Calculated properties

With r2SCAN+rVV10, we obtain for the reaction Ru(tmm)(CO)3 → C7H5O3Ru* + H* (by C-H scission; Ru(tmm)(CO)3 = tricarbonyl(trimethylenemethane)ruthenium) at a full inhibitor layer of butanal (bound by butanal → C4H7O* + ½ H2; 6.1 per nm²), less one molecule per cell, on Co (0001), bare (A = 1.47 nm² per cell) (remark: an unconfirmed saddle; the inhibitors move aside, over an unknown barrier; the reference layer relaxed to a lower form) a reacting C-H distance at the transition state of 1.78 Å, a reacting H-Co distance at the transition state of 1.51 Å and a reacting C-Co distance at the transition state of 1.94 Å.
With rev-vdW-DF2//r2SCAN+rVV10, we obtain for the reaction [C2H6N]* + Ru(cymene)(chd) → [C2H6N]Ru(cymene)* + chd (Ru(cymene)(chd) = (1,3-cyclohexadiene)(p-cymene)ruthenium) at a full inhibitor layer of bis(dimethylamino)dimethylsilane (bound by SiMe2(NMe2)2 → SiC4H12N* + C2H6N*; 1.1 per nm²), less one molecule per cell, on bare TiN(100) (1.78 nm² cell) (remark: not checked against measurements; from a constrained structure, not a true saddle; its electronic state is in doubt) a transition-state energy (relative to the separated reactants) of 2.83 eV and an activation barrier (from the adsorbed state) of 3.95 eV.
Calculations on the reaction C6H15OSi* + H2O → C6H16OSi + OH* at a full inhibitor layer of butyl(dimethylamino)dimethylsilane (bound by SiMe2(nBu)(NMe2) + H* → SiC6H15* + C2H7N; 2.5 per nm²) on amorphous HfO₂ surface bearing 6.7 OH groups per nm² (1.19 nm² surface unit cell, gas-phase pressure of 10 Pa) with transition-state theory on optB88-vdW//r2SCAN+rVV10 (remark: r2SCAN+rVV10 missed its lab check on layers' densities and losses; crowded by its periodic images; one patch of a glass that a learned potential made; other bonds change too) yield a log10 of the reverse rate constant in s⁻¹ (250 °C) of 11.8.
With rev-vdW-DF2//r2SCAN+rVV10, we obtain for tris(methylcyclopentadienyl)yttrium adsorbed on amorphous SiO₂ surface bearing 4.1 OH groups per nm² (A = 1.45 nm² per cell) (remark: not checked against measurements; one patch of a glass that a learned potential made; the slab has a lower form) a molecular adsorption energy (negative if bound) of -1.25 eV.